Simulation summary

Q: What does DFT-r2SCAN give for the (100) CGaTi3 surface (space group #127) (8.7 Å thick film)?
A: The surface energy is 2.38 J m-2.

Task: estimate the PET-OMat-S (machine-learned potential) result for Mn2FeCo5Ni12 (space group Pm).
Answer: volume per atom 11.1 Å^3/atom

Task: estimate the SOGGA result for the (10-11) CuPd2Sn4 surface (space group #166) (11.0 Å thick film).
Answer: calculated band-gap energy 0.00 eV

Q: What does PBEsol+D3(BJ) give for gallium at the molybdenum position (Ga_Mo) in AlB2-type molybdenum diboride (1 out of 8)?
A: The near-Fermi-level density of states (DOS, window half-width ≈ 0.4 eV) is 0.444 states/eV per atom.